Within r²SCAN-D4/SMD//B3LYP-D4, the reaction of aqueous HF with SiH(SiH3)2-H (a cluster model of silicon) that breaks the Si-H bond (4 additional explicit water molecules, 1 M etchant, associative mechanism) (remark: this method missed its lab check; no saddle was found, so a constrained structure stands in for it) is found to have a ΔG_TS1 relative to the sum of the isolated reactants (Si–F bond making, T = 25 °C) of 76.0 kJ mol⁻¹.
the solution-phase Si-Si bond oxidation of Si(SiH3)2F-SiH3 (Si cluster model, oxidizer: H2SO5, solvent: water) (3 extra explicit H2O, preassociated etchant at 1 mol/L, multistep oxidation) was studied in LC-ωPBE-D3(BJ)/SMD//B3LYP-D4 (remark: this method missed its lab check; the vibrations don't confirm a saddle), where its activation free energy ΔG‡ from the isolated reactants to TS1 at 25 °C (H transfer with formation of the Si-O bond) equals 88.9 kJ mol⁻¹.